DFT results

r²SCAN predicts that YZnPO (R-3m, #166) has a formation energy from the elements of -2.09 eV atom⁻¹.

r2SCAN+rVV10 gives Sc5S6 (C2/m, #12) a formation energy from the elements of -2.25 eV atom⁻¹.

r2SCAN+D4 predicts that (As4S5)(As4OS5) (Cm, #8) (spin-restricted) has a formation energy from the elements of -0.18 eV atom⁻¹.

r²SCAN gives SmCd2Ga2 (Pmma, #51) a formation energy from the elements of -0.46 eV atom⁻¹.

r²SCAN gives Nb4N5 (I4/m, #87) a formation energy from the elements of -1.23 eV atom⁻¹.

r2SCAN+rVV10 gives cubic perovskite KMgCl3 a formation energy from the elements of -2.27 eV atom⁻¹.

r2SCAN+U gives NaCrO(SO4) (C2/c) a formation energy from the elements of -1.90 eV atom⁻¹.

r2SCAN+rVV10 gives Tl5ScO4 (C2/c, #15) a formation energy from the elements of -1.43 eV atom⁻¹.

r2SCAN+rVV10 gives Tl2HgSe4 (I-42d) a formation energy from the elements of -0.17 eV atom⁻¹.

r2SCAN+rVV10 gives CoNbTe2 (Pmna, #53) a formation energy from the elements of -0.37 eV atom⁻¹.

r2SCAN+rVV10 predicts that HfGeS3 (Pnma) has a formation energy from the elements of -1.20 eV atom⁻¹.

GGA-PBE gives NaBaAu (P-62m, #189) a formation energy from the elements of -0.50 eV atom⁻¹.

r2SCAN+rVV10 predicts that RbPaSe3 (P63/mmc, #194) has a formation energy from the elements of -1.53 eV atom⁻¹.

DFT-LDA gives Ba3Sn8 (P-3m1, #164) a formation energy from the elements of -0.44 eV atom⁻¹.

r2SCAN+rVV10 gives PbU2O4F4 (C2/m, #12) a formation energy from the elements of -3.33 eV atom⁻¹.

r2SCAN+U predicts that MgNiFe4O8 (C2/m, #12) has a formation energy from the elements of -1.85 eV atom⁻¹.

r²SCAN predicts that NdMnReO6 (P21, #4) has a formation energy from the elements of -2.42 eV atom⁻¹.

GGA-PBE predicts that Sc2PdPt (Fm-3m, #225) has a formation energy from the elements of -1.08 eV atom⁻¹.

r2SCAN+U predicts that Cs3Co2O5 (Cm, #8) has a formation energy from the elements of -1.35 eV atom⁻¹.

r²SCAN predicts that Sr3La2Al2O9 (I4/mmm) has a formation energy from the elements of -3.39 eV atom⁻¹.

r²SCAN gives Lu4Cu3ZnO12 (Pm, #6) a formation energy from the elements of -2.27 eV atom⁻¹.

r²SCAN predicts that CsRb2(BF4)F2 (P-4m2, #115) has a formation energy from the elements of -3.02 eV atom⁻¹.

r2SCAN+rVV10 predicts that K2AgVS4 (Fddd, #70) (spin-restricted) has a formation energy from the elements of -1.11 eV atom⁻¹.

r²SCAN predicts that KAlSiO4 (R3, #146) has a formation energy from the elements of -3.00 eV atom⁻¹. Experiment gives KAlSiO4 (kaliophilite) a formation enthalpy of -2050 kJ/mol, or -3.04 eV/atom (single crystal, 298 K).

r²SCAN predicts that LiBa4Sb3O12 (Im-3m, #229) has a formation energy from the elements of -2.38 eV atom⁻¹.

r²SCAN predicts that MgS (Pm-3n) has a formation energy from the elements of -1.56 eV atom⁻¹. Measurements on MgS (niningerite, Fm-3m) find a formation enthalpy of -348 kJ/mol (298.15 K).

r²SCAN gives MoN (P63/mmc, #194) a formation energy from the elements of -0.31 eV atom⁻¹. As measured, MoN (phase not stated) has a formation enthalpy of -17 kcal/mol.

r²SCAN predicts that Ir3Sn (I4/mmm, #139) has a formation energy from the elements of 0.01 eV atom⁻¹.

GGA-PBE gives HfSi (Fm-3m) a formation energy from the elements of -0.56 eV atom⁻¹. When HfSi (Pnma) is measured, the formation enthalpy is -34 kcal/mol (298 K, listed as formation energy).

r²SCAN gives Np2Pd2In (P4/mbm) a formation energy from the elements of -0.68 eV atom⁻¹.

r2SCAN+rVV10 gives NaCaBi (Pnma, #62) a formation energy from the elements of -0.85 eV atom⁻¹.

r²SCAN predicts that CaMn2Sb2 (P4mm, #99) has a formation energy from the elements of -0.56 eV atom⁻¹.